First-principles data

Q: What does transition-state theory on optB88-vdW//r²SCAN+rVV10 give for the reaction N-H* + MoCl5 → N-MoCl4* + HCl at a full inhibitor layer of CF3COOH (bound by CF3COOH + NH2* → C2O2F3* + NH3; 3.4 per nm²), less one molecule per cell, on amorphous Si3N4 with 4.3 NH2 and 4.3 NH per 100 Å² of surface (cell footprint 1.16 nm², gas pressure set to 10 Pa) (remark: not checked against measurements; its edge-sharing tetrahedra may be unusually reactive; one patch of a glass that a learned potential made; the slab has a lower form; with estimated vibrations)?
A: The Arrhenius activation energy of the reaction from the adsorbed state (400 °C) is 1.28 eV, the log10 of the rate constant of the reaction from the adsorbed state in s⁻¹ (400 °C) is 3.6, the log10 of the reverse rate constant in s⁻¹ (400 °C) is 12.2 and the log10 of the reaction probability per collision (400 °C) is -5.5.

Task: estimate the transition-state theory on HSE06-D3(BJ)//r²SCAN+rVV10 result for the reaction O-H* + Ru(dmpd)2 → O-Ru(dmpd)* + Hdmpd (Ru(dmpd)2 = bis(2,4-dimethylpentadienyl)ruthenium) at a full inhibitor layer of bis(dimethylamino)dimethylsilane (bound by SiMe2(NMe2)2 + H* → SiC4H12N* + C2H7N; 0.7 per nm²) on methylated amorphous SiO2 as a model for SiOCH, with 2.8 Si–CH3 nm⁻² and 1.4 OH nm⁻² (cell footprint 1.45 nm², gas pressure set to 10 Pa) (remark: not checked against measurements; a higher saddle may lie on the way; from a constrained structure, not a true saddle; one patch of a glass that a learned potential made; the slab may have a lower form; the true top may be higher; with estimated vibrations).
Answer: Arrhenius activation energy of the reaction from the adsorbed state (250 °C) 2.98 eV, log10 of the rate constant of the reaction from the adsorbed state in s⁻¹ (250 °C) -14.3, log10 of the reverse rate constant in s⁻¹ (250 °C) 11.7 and log10 of the reaction probability per collision (250 °C) -26.5

Q: What does transition-state theory on r²SCAN+rVV10 give for the reaction HfCl4 → HfCl3* + Cl* at a full inhibitor layer of trimethoxy(propyl)silane (bound by Si(nPr)(OMe)3 → SiC5H13O2* + CH2O* + ½ H2; 2.0 per nm²) on bare W(110) (1.48 nm² cell, gas at 10 Pa) (remark: not checked against measurements; a lower path may exist; from a constrained structure, not a true saddle; the inhibitors move aside, over an unknown barrier; the top may be a constrained point on the way into the layer; with estimated vibrations)?
A: The Arrhenius activation energy of the reaction from the adsorbed state (250 °C) is 1.57 eV, the log10 of the prefactor of the reaction from the adsorbed state in s⁻¹ (250 °C) is 13.4, the log10 of the rate constant of the reaction from the adsorbed state in s⁻¹ (250 °C) is -1.7, the log10 of the reverse rate constant in s⁻¹ (250 °C) is 3.8 and the log10 of the forward rate per site in s⁻¹, ignoring the reverse reaction (250 °C) is -1.7.

Q: What does transition-state theory on r²SCAN+rVV10 give for the reaction MoCl5 → MoCl4* + Cl* at a full inhibitor layer of pyridine (bound by pyridine → C5H4N* + ½ H2; 4.7 per nm²) on bare Cu(111) (1.48 nm² cell, gas at 10 Pa) (remark: not checked against measurements; each molecule is taken to wait as the bound ion; from a constrained structure, not a true saddle; the adsorbed precursor is ionized, so this holds only at about one per cell; the inhibitors move aside, over an unknown barrier; the top may be a constrained point on the way into the layer; with estimated vibrations)?
A: The Arrhenius activation energy of the reaction from the adsorbed state (400 °C) is 1.07 eV, the log10 of the prefactor of the reaction from the adsorbed state in s⁻¹ (400 °C) is 12.4, the log10 of the rate constant of the reaction from the adsorbed state in s⁻¹ (400 °C) is 4.4 and the log10 of the forward rate per site in s⁻¹, ignoring the reverse reaction (400 °C) is 3.9.

Task: estimate the transition-state theory on rev-vdW-DF2//r²SCAN+rVV10 result for the reaction Ti(NMe2)4 → C8H23N4Ti* + H* (by C-H scission; Ti(NMe2)4 = tetrakis(dimethylamido)titanium) on bare Co(0001) (0.84 nm² cell, gas at 10 Pa) (remark: this method missed its lab check on sticking probabilities; crowded by its periodic images; with estimated vibrations).
Answer: Arrhenius activation energy of the reaction from the adsorbed state (250 °C) 0.33 eV, log10 of the rate constant of the reaction from the adsorbed state in s⁻¹ (250 °C) 9.5, log10 of the reverse rate constant in s⁻¹ (250 °C) 7.0 and log10 of the reaction probability per collision (250 °C) 0.0

Q: What does transition-state theory on rev-vdW-DF2//r²SCAN+rVV10 give for the reaction O-H* + GaCl3 → O-GaCl2* + HCl at a full inhibitor layer of (dimethylamino)trimethylsilane (bound by SiMe3(NMe2) + H* → SiC3H9* + C2H7N; 2.7 per nm²) on a-Al2O3 with a surface OH coverage of 7.2 per nm² (cell footprint 1.11 nm², gas pressure set to 10 Pa) (remark: not checked against measurements; one patch of a glass that a learned potential made; the slab has a lower form; with estimated vibrations)?
A: The Arrhenius activation energy of the reaction from the adsorbed state (250 °C) is 1.19 eV, the log10 of the rate constant of the reaction from the adsorbed state in s⁻¹ (250 °C) is 1.7, the log10 of the reverse rate constant in s⁻¹ (250 °C) is 10.2 and the log10 of the reaction probability per collision (250 °C) is -6.0.

Q: What does transition-state theory on optB88-vdW//r²SCAN+rVV10 give for the reaction MoO2Cl2 → MoOCl2* + O* at a full inhibitor layer of phenol (bound by phenol → C6H5O* + ½ H2; 2.6 per nm²) on bare Mo(110) slab (cell footprint 1.54 nm², gas pressure set to 10 Pa) (remark: not checked against measurements; from a constrained structure, not a true saddle; with estimated vibrations)?
A: The Arrhenius activation energy of the reaction from the adsorbed state (400 °C) is 0.18 eV, the log10 of the rate constant of the reaction from the adsorbed state in s⁻¹ (400 °C) is 11.9, the log10 of the reverse rate constant in s⁻¹ (400 °C) is 7.0 and the log10 of the forward rate per site in s⁻¹, ignoring the reverse reaction (400 °C) is 2.1.

Q: What does transition-state theory on rev-vdW-DF2//r²SCAN+rVV10 give for the reaction HfCp(NMe2)3 → C11H22HfN3* + H* (by C-H scission; HfCp(NMe2)3 = (cyclopentadienyl)tris(dimethylamido)hafnium) at a full inhibitor layer of HCOOH (bound by HCOOH → CHO2* + ½ H2; 7.6 per nm²), less one molecule per cell, on bare Ru(0001) (1.57 nm² cell, gas at 10 Pa) (remark: not checked against measurements; an unconfirmed saddle; the inhibitors move aside, over an unknown barrier; with estimated vibrations)?
A: The Arrhenius activation energy of the reaction from the adsorbed state (250 °C) is 0.81 eV, the log10 of the rate constant of the reaction from the adsorbed state in s⁻¹ (250 °C) is 0.6 and the log10 of the reaction probability per collision (250 °C) is -11.1.

Task: estimate the transition-state theory on optB88-vdW//r²SCAN+rVV10 result for the reaction O-H* + Ru(EtCp)2 → O-Ru(EtCp)* + EtCpH (Ru(EtCp)2 = bis(ethylcyclopentadienyl)ruthenium) at a full inhibitor layer of acetylacetone (enol) (bound by Hacac + OH* → C5H7O2* + H2O; 2.0 per nm²), less one molecule per cell, on amorphous TiO2 with 4.1 OH per nm² (1.46 nm² cell, gas at 10 Pa) (remark: not checked against measurements; one patch of a glass that a learned potential made; with estimated vibrations).
Answer: Arrhenius activation energy of the reaction from the adsorbed state (250 °C) 2.25 eV, log10 of the rate constant of the reaction from the adsorbed state in s⁻¹ (250 °C) -8.9, log10 of the reverse rate constant in s⁻¹ (250 °C) 1.3, Arrhenius activation energy of desorption of the gaseous product (250 °C) 1.10 eV, log10 of the rate constant of desorption of the gaseous product in s⁻¹ (250 °C) 7.6 and log10 of the reaction probability per collision (250 °C) -16.5

Q: What does transition-state theory on r²SCAN+rVV10 give for the reaction Hf(NMe2)4 → HfC8H24N4(H)* (in which the surface's O-H bond parts, with what it took from the surface in brackets; Hf(NMe2)4 = tetrakis(dimethylamido)hafnium) at a full inhibitor layer of pyrrole (bound by pyrrole + OH* → C4H4N* + H2O; 3.3 per nm²) on a-HfO2 with a surface OH coverage of 6.7 per nm² (cell footprint 1.19 nm², gas pressure set to 10 Pa) (remark: not checked against measurements; from a constrained structure, not a true saddle; one patch of a glass that a learned potential made; the top may be a constrained point on the way into the layer; with estimated vibrations)?
A: The Arrhenius activation energy of the reaction from the adsorbed state (250 °C) is 0.42 eV, the log10 of the prefactor of the reaction from the adsorbed state in s⁻¹ (250 °C) is 7.7, the log10 of the rate constant of the reaction from the adsorbed state in s⁻¹ (250 °C) is 3.6, the log10 of the reverse rate constant in s⁻¹ (250 °C) is 2.4 and the log10 of the forward rate per site in s⁻¹, ignoring the reverse reaction (250 °C) is -3.1.

Q: What does transition-state theory on r²SCAN+rVV10 give for the reaction Mo(NtBu)2(NMe2)2 → Mo(NtBu)2(NMe2)* + NMe2* (Mo(NtBu)2(NMe2)2 = bis(tert-butylimido)bis(dimethylamido)molybdenum) at a full inhibitor layer of pyridine (bound by pyridine → C5H4N* + ½ H2; 4.5 per nm²), less one molecule per cell, on pristine TiN(100) (cell footprint 1.78 nm², gas pressure set to 10 Pa) (remark: not checked against measurements; from a constrained structure, not a true saddle; with estimated vibrations)?
A: The Arrhenius activation energy of the reaction from the adsorbed state (250 °C) is 1.22 eV, the log10 of the prefactor of the reaction from the adsorbed state in s⁻¹ (250 °C) is 8.6, the log10 of the rate constant of the reaction from the adsorbed state in s⁻¹ (250 °C) is -3.2 and the log10 of the forward rate per site in s⁻¹, ignoring the reverse reaction (250 °C) is -12.8.

Q: What does transition-state theory on optB88-vdW//r²SCAN+rVV10 give for the reaction HfCl4 → HfCl3* + Cl* on bare Pt(111) slab (cell footprint 1.07 nm², gas pressure set to 10 Pa) (remark: r2SCAN+rVV10 missed its lab check on sticking probabilities; its electronic state is in doubt)?
A: The Arrhenius activation energy of the reaction from the adsorbed state (250 °C) is 0.29 eV, the log10 of the rate constant of the reaction from the adsorbed state in s⁻¹ (250 °C) is 10.2, the log10 of the reverse rate constant in s⁻¹ (250 °C) is 9.8 and the log10 of the forward rate per site in s⁻¹, ignoring the reverse reaction (250 °C) is 4.1.

Q: What does transition-state theory on rev-vdW-DF2//r²SCAN+rVV10 give for the reaction O-H* + Ru(EtCp)2 → O-Ru(EtCp)* + EtCpH (Ru(EtCp)2 = bis(ethylcyclopentadienyl)ruthenium) at a full inhibitor layer of acetic acid (bound by AcOH + OH* → C2H3O2* + H2O; 4.5 per nm²), less one molecule per cell, on monoclinic ZrO2(-111), hydroxylated (4.5 bridging OH per nm²) (cell footprint 1.33 nm², gas pressure set to 10 Pa) (remark: not checked against measurements; with estimated vibrations)?
A: The Arrhenius activation energy of the reaction from the adsorbed state (250 °C) is 2.92 eV, the log10 of the rate constant of the reaction from the adsorbed state in s⁻¹ (250 °C) is -15.6, the log10 of the reverse rate constant in s⁻¹ (250 °C) is 6.1 and the log10 of the reaction probability per collision (250 °C) is -26.2.